Calculated properties

At the r²SCAN+rVV10 level, the (310) facet of AgCdGaTe3 in C2221 (remark: on (310), with the saddle 0.49 eV below the gas) shows a H2S dissociation barrier starting from the gas-phase molecule at the DFT level used of 0.00 eV. According to r²SCAN+rVV10, the (110) facet of chalcopyrite zinc tin arsenide (remark: on (110), with the saddle 0.75 eV below the gas) has a H2S dissociation barrier starting from the gas-phase molecule at the DFT level used of 0.00 eV.